First-principles data

We ran LDA (VWN) on FeNi (R-3m, rhombohedral) and found that its magnetic moment is 1.47 μB/atom. Measurements on Fe0.5Ni0.5 (alloy, Fm-3m) find a saturation moment per atom of 1.56 μB (single crystal, 300 K, disordered, volume magnetization).
When Au4Co (P-1, triclinic) is calculated with revPBE, the magnetic moment is 0.00 μB/atom.
When Fe3PdPt3 (R3, rhombohedral) (using the Co3PdFe3 cell parameters) is calculated with DFT (PBEsol), the magnetic moment is 1.21 μB/atom.
When KCrP2S7 (C2) is calculated with r2SCAN meta-GGA, the magnetic moment is 0.27 μB/atom.
We ran rev-vdW-DF2 on Mo3Te8V (P-6m2, hexagonal) (+3% biaxial strain parallel to (0001)) and found that its magnetic moment is 0.07 μB/atom.
When AuNi3 (Fm-3m, cubic) is calculated with DFT (PBEsol), the magnetic moment is 0.35 μB/atom. In the lab, Ni0.75Au0.25 (alloy, Fm-3m) shows a saturation moment per atom of 0.32 μB (quenched solid solution, from saturation magnetisation extrapolated to 0 K).
When Al2CoCu (P4/mmm, tetragonal) (using the TiCoAl2 cell parameters) is calculated with DFT (PBEsol) (remark: doubtful), the magnetic moment is 0.05 μB/atom.
When Ca2FeMnSi2 (P-4m2, tetragonal) is calculated with DFT (PBEsol), the magnetic moment is 0.51 μB/atom.
We ran r2SCAN meta-GGA on Ni (Fm-3m) and found that its magnetic moment is 0.74 μB/atom. When it is measured, the saturation moment per atom is 0.604 μB (fcc, 0 K).
When Fe2GeO4 (Fd-3m, cubic) is calculated with r2SCAN meta-GGA, the magnetic moment is 1.14 μB/atom.
We ran DFT (PBEsol) on AgAu3Cd3Co (P4mm, tetragonal) and found that its magnetic moment is 0.17 μB/atom.
We ran WC on AsEuFe2P (I4mm, tetragonal) and found that its magnetic moment is 1.36 μB/atom.
When LaTiO3 (P3m1) (on the lattice of LaLuO3) is calculated with DFT (PBEsol), the magnetic moment is 0.20 μB/atom. In the lab, unstrained LaTiO3 (phase not stated) shows a saturation moment per atom of 0.0014 μB (polycrystal, 4.2 K, weak ferromagnet, approximate value).
When CCo2Mn6N (P4/mmm, tetragonal) (using the Mn6Hg2CN cell parameters) is calculated with revPBE, the magnetic moment is 2.27 μB/atom.
We ran DFT (PBEsol) on NbReS2Se2 (P-6m2) and found that its magnetic moment is 0.06 μB/atom.
When CuNi (P-6m2, hexagonal) (at 2.5 gigapascals) is calculated with LDA (VWN) (remark: doubtful), the magnetic moment is 0.00 μB/atom.
We ran DFT (PBEsol) on CuO6Sn2Zn (R3, rhombohedral) and found that its magnetic moment is 0.10 μB/atom.
We ran DFT-LDA on MoS2Te2Ti (P-6m2, hexagonal) (+1.5% biaxial strain parallel to (0001)) and found that its magnetic moment is 0.00 μB/atom.
We ran PBE+U on AgAs2O7V (P-1, triclinic) and found that its magnetic moment is 0.18 μB/atom.
We ran DFT (PBE) on Ba2ZrRuO6 (Fm-3m) and found that its magnetic moment is 0.20 μB/atom.
We ran DFT (PBE) on Mn2Ni6Zr3 (Pmmn, orthorhombic) and found that its magnetic moment is 0.00 μB/atom.
We ran DFT (PBE) on CrN5NbW3 (P3m1, trigonal) (-1% biaxial strain parallel to (0001)) and found that its magnetic moment is 0.06 μB/atom.
When N5TaTi2VZr (Imm2, orthorhombic) (-3% uniaxial strain parallel to [001]) is calculated with DFT-LDA, the magnetic moment is 0.00 μB/atom.
We ran DFT (PBE) on Co3NV (Pm-3m, cubic) (under biaxial strain of +1.5% in the (001) plane, other dimensions fixed) and found that its magnetic moment is 0.98 μB/atom.